compound, space group, system, method, calculated minimum vertical band gap [eV]
GaBP2, R3m, -0.5% uniaxial strain along [0001], DFT (PBE), 1.232